First-principles data

SnPtV$_{6}$ [#200] was studied in r2SCAN meta-GGA, where its shear modulus equals 86.0 GPa, its Young's modulus equals 217 GPa, its Poisson ratio equals 0.26, its density equals 8.81 g/cm³, its hydrostatic bulk modulus equals 154 GPa and its universal anisotropy index equals 0.26. Gd2Mo3O12 [P-421m] was studied in r2SCAN meta-GGA, where its hole mass (in the ab plane) equals 36 m_e. Y3NiAl3Sn2 [P-62m] was studied in r2SCAN meta-GGA, where its field gradient Vzz (Al) equals -1.70 ×10²¹ V/m², its field gradient's asymmetry (Al) equals 0.69, its quadrupole coupling size (Al) equals 6.03 MHz, its highest NQR line (Al) equals 1.68 MHz, its field gradient Vzz (Sn) equals -15.8 ×10²¹ V/m² and its field gradient's asymmetry (Sn) equals 0.00. Ga$_{2}$Mg$_{5}$ [#15] was studied in r2SCAN meta-GGA, where its states at the Fermi level per eV per atom of its element (Ga 4s) equals 0.043 and its states at the Fermi level per eV per atom of its element (Ga 4p) equals 0.51. Na3Ce2CrS6 [C2/m] was studied in r2SCAN meta-GGA, where its mean Bader charge (Na) equals 0.86 e, its mean Bader charge (Ce) equals 1.86 e, its mean Bader charge (Cr) equals 1.44 e and its mean Bader charge (S) equals -1.29 e. Within HSE06 hybrid DFT, GaIn$_{4}$Br$_{5}$ [#87] is found to have a calculated band gap of 1.87 eV. Within r2SCAN+rVV10, SnY$_{6}$Se$_{5}$ [#12] is found to have an interband ε2 (0.5 eV) of 32, an interband ε2 (0.75 eV) of 8.9, an interband ε2 (1 eV) of 3.7, an interband ε2 (1.25 eV) of 2.4, an interband ε2 (1.5 eV) of 2.1 and an interband ε2 (2 eV) of 4.5. Sn$_{2}$PtSr [#11] was studied in r2SCAN meta-GGA, where its states at the Fermi level equals 0.40 per eV per atom. Within r2SCAN meta-GGA, Li2PuZr2Se6 [C2/m] is found to have a net moment of 0.00 μB per atom. Sc$_{2}$YS$_{3}$ [#71] was studied in r2SCAN meta-GGA, where its reflectance (450 nm) equals 27 %, its reflectance (550 nm) equals 63 %, its reflectance (633 nm) equals 78 % and its reflectance (650 nm) equals 80 %. Within r2SCAN meta-GGA, NiNb$_{2}$Ge$_{2}$ [#12] is found to have an energy of formation of -0.47 eV per atom. Within r2SCAN meta-GGA, Y3RhAu2In3 [P-62m] is found to have a mean Bader basin volume (Y) of 15.8 Å³, a mean Bader basin volume (Rh) of 23.1 Å³, a mean Bader basin volume (Au) of 30.1 Å³ and a mean Bader basin volume (In) of 23.0 Å³. Within r2SCAN+U, Pd$_{3}$FeO$_{6}$ [#65] is found to have a bulk over shear modulus of 2.88, a longitudinal sound speed of 6.45 km/s, a transverse sound speed of 3.14 km/s, a mean sound speed of 3.53 km/s, a Debye temperature of 473 K and a minimum lattice thermal conductivity of 1.4 W/(m K). Within r2SCAN meta-GGA, Pd$_{3}$Ba$_{2}$ [#64] is found to have a plasma frequency of 2.12 eV, a rms Fermi velocity of 4.39 ×10⁵ m/s, a resistivity times mean free path of 52.8 ×10⁻¹⁶ Ω m², a lowest plasma frequency of 1.67 eV, a highest plasma frequency of 2.40 eV and a resistivity times mean free path along best axis of 45.8 ×10⁻¹⁶ Ω m². Within r2SCAN+rVV10, BaHgSn2Cl8 [P-1] is found to have a field gradient Vzz (Ba) of -9.98 ×10²¹ V/m², a field gradient's asymmetry (Ba) of 0.86, a quadrupole coupling size (Ba) of 57.0 MHz, a highest NQR line (Ba) of 31.8 MHz, a field gradient Vzz (Sn) of -13.3 ×10²¹ V/m² and a field gradient's asymmetry (Sn) of 0.23. Within r2SCAN meta-GGA, FeY$_{3}$B$_{7}$ [#63] is found to have a shear modulus of 150 GPa, a Young's modulus of 347 GPa, a Poisson ratio of 0.16, a density of 5.30 g/cm³, a hydrostatic bulk modulus of 169 GPa and a universal anisotropy index of 0.05.